Computed values

Substitutional cobalt in α-bismuth (1 in 32) was studied in hybrid DFT (HSE06) (remark: doubtful: it includes the strain energy of another functional's geometry), where its substitutional energy equals 2.6 eV.
A substitutional chromium impurity at the manganese site in Mn3Al9Si (No. 194) (1 in 6) was studied in DFT (r2SCAN) (remark: doubtful: the moment doesn't fit the electron count, so bands are partly filled on this k-mesh), where its total magnetization of the cell equals 9.593 μB and its highest spin moment of any atom equals 2.023 μB.
Within MS-PBEl, Zr2Nb3TaGe4 (Pm) is found to have a mean density of states in a window of roughly ±0.4 eV centred on E_F of 0.377 states/eV per atom.
Within DFT (r2SCAN), a substitutional scandium impurity at the yttrium site in Mg3Y3CuZnAl (No. 174) (1 in 9) is found to have a mean density of states in a window of roughly ±0.4 eV centred on E_F of 0.679 states/eV per atom.
Within HSE03, the (100) surface of TaW6 (I4/mmm) (7.9 Å film) is found to have a mean density of states in a window of roughly ±0.2 eV centred on E_F of 0.803 states/eV per atom.
A substitutional yttrium impurity at the hafnium site in Hf2Ge (No. 140) (1 in 16) was studied in hybrid DFT (HSE06), where its mean density of states in a window of roughly ±0.4 eV centred on E_F equals 0.351 states/eV per atom.
A (11-20)-oriented surface of Co3PdNi2 (No. 156) (6.3 Å film) was studied in EAM (force field), where its surface energy γ equals 2.0 J m⁻².
A substitutional aluminum impurity at the cadmium site in BaCdOSe (No. 186) (1 in 8) was studied in DFT-PBEsol, where its substitutional energy equals -0.9 eV.
Within PET-OMat-S+D3(BJ) (machine-learned potential), Zn3Cd2HgTe6 (No. 8) is found to have a Debye temperature Θ_D from the average sound velocity of 171.9 K.
Within DFT (r2SCAN), a neutral P-on-Cu antisite (next to 10 Cu and 2 P) in Cu8P (I4/mmm) (27-atom cell, P-rich) is found to have a defect formation energy of 0.3 eV.
Within SevenNet-0 (machine-learned potential), a substitutional rhodium impurity at the titanium site in MoSi2-type Ti2Pd (1 in 18) is found to have a substitutional energy of -0.9 eV.
Sc3NiZn2 (Cmmm) was studied in MACE-MPA-0 (machine-learned potential), where its volume per atom equals 18 Å3/atom.
A substitutional copper impurity at the indium site in corundum-type indium oxide (No. 167) (1 in 12) was studied in AM05 (remark: doubtful: it includes the strain energy of another functional's geometry), where its substitutional energy equals 4.0 eV.
Within DFT (r2SCAN), TiTa2Ru4Al (No. 166) is found to have a mean density of states in a window of roughly ±0.2 eV centred on E_F of 0.418 states/eV per atom.
Within SevenNet-l3i5 (machine-learned potential), a (001)-oriented surface of La2GaTe (No. 63) (17.4 Å film) is found to have a surface energy γ of 0.5 J m⁻².
Within r2SCAN+rVV10, a (010)-oriented surface of MgMnF4 (No. 15) (10.8 Å film) is found to have a highest spin moment of any atom of 4.412 μB.